Simulation summary

Compound	Space group	Case	Theory	Result
alpha-GeSe	Pnma, No. 62	C_i defect	HSE	nearest-neighbour C–Se distance, charge state +2 1.94 angstrom; nearest-neighbour C–Se distance, charge state +1 1.93 angstrom; nearest-neighbour C–Se distance, charge state 0 1.93 angstrom; nearest-neighbour C–Se distance, charge state -2 1.92 angstrom
Ge4Se3S	P-1, No. 2	C_Ge defect, ordered compound, not a random alloy, Wyckoff site 2i, 3 × Se at d_avg = 2.55 Å	HSE	nearest-neighbour C–Se distance, charge state +2 1.85 angstrom; distance of the C atom from the lattice site, charge +2 1.23 angstrom; nearest-neighbour C–Se distance, charge state +1 1.90 angstrom; distance of the C atom from the lattice site, charge +1 1.05 angstrom; nearest-neighbour C–Se distance, charge state 0 2.00 angstrom; distance of the C atom from the lattice site, charge 0 0.64 angstrom